Simulation summary

r2SCAN meta-GGA run on NdPdSn (Pnma) (remark: metallic, and in good metals electrons carry most of the heat) finished: bulk modulus divided by modulus of rigidity = 2.41, longitudinal sound velocity vL = 4.02 km/s, shear wave velocity = 2.08 km/s, average sound velocity = 2.33 km/s, TD = 242 K, minimum lattice thermal conductivity = 0.55 W/(m·K)
HSE06 hybrid DFT run on KInGa2I4 (P2/m) finished: calculated VBM–CBM gap = 1.89 eV
r²SCAN+U shifted to the HSE06 gap run on BaCo2(PO4)2 (P21/c) finished: static refractive index n(0) = 1.65, high-frequency relative permittivity = 2.71, index of refraction n for 589 nm light = 1.66, optical birefringence (λ → ∞) = 0.019, birefringence at 589 nm = 0.020, constringence = 57
r²SCAN+rVV10 run on AcTeF (P63/mmc) finished: per-atom electron population of the occupied Te(5p) states = 4.4, VBM-referenced center of mass of the occupied Te 5p partial DOS = -1.41 eV, per-atom electron population of the occupied F(2p) states = 5.4, VBM-referenced center of mass of the occupied F 2p partial DOS = -5.49 eV
r2SCAN meta-GGA run on Ta4CoP (I422) finished: ratio of absorption cross-section to particle volume for a small sphere suspended in water at wavelengths of 400 to 700 nm = 12 μm²/μm³, ratio of absorption cross-section to particle volume for a small sphere suspended in water at wavelengths of 700 to 1350 nm = 3.9 μm²/μm³
r2SCAN meta-GGA run on Y3NbPt12 (P4/mmm) finished: plasma energy = 3.39 eV, rms band velocity at the Fermi level = 4.19 ×10⁵ m/s, ρλ = 20.7 ×10⁻¹⁶ Ω m², ωp,min = 3.36 eV, Drude plasma energy (maximum over directions) = 3.41 eV, resistivity–mean free path product along the best axis = 20.2 ×10⁻¹⁶ Ω m²
r²SCAN+rVV10 shifted to the HSE06 gap run on Rb3NpSb2Te6 (C2/m) finished: calculated absorption onset relative to the band gap = 0.21 eV, photon energy at which the direct absorption coefficient reaches 10 μm⁻¹ = 2.26 eV, linear absorption coefficient (direct transitions, 589 nm) = 0.32 per μm, theoretical maximum power conversion efficiency of a 0.5 μm thick solar cell from direct absorption = 18.0 %
r²SCAN+rVV10 run on ordered NbSe0.5S1.5 (P3m1) finished: plasma energy = 1.71 eV, rms band velocity at the Fermi level = 2.14 ×10⁵ m/s, ρλ = 45.0 ×10⁻¹⁶ Ω m², ωp,min = 1.23 eV, Drude plasma energy (maximum over directions) = 1.91 eV, resistivity–mean free path product along the best axis = 38.1 ×10⁻¹⁶ Ω m²